First-principles data

Formula, System, Method, Remark, "E_seg at the most favorable segregation site, relative to a substitutional site in bulk Mo (negative if bound) [eV]"
indium at the Σ5 (210)[001] symmetric tilt grain boundary in bcc molybdenum, 0.89 nm² per solute atom, r2SCAN meta-GGA, this method missed its lab check, -1.12
Cu-segregated Mo(110)/TiN(001) coincidence interface, "one solute atom per 0.84 nm², with TiN strained -1.9% and -4.1% to fit a 12:10 surface-cell match at 26.2° rotation", r2SCAN meta-GGA, "not checked against measurements; an idealized interface, with no sites tried inside the TiN", -1.23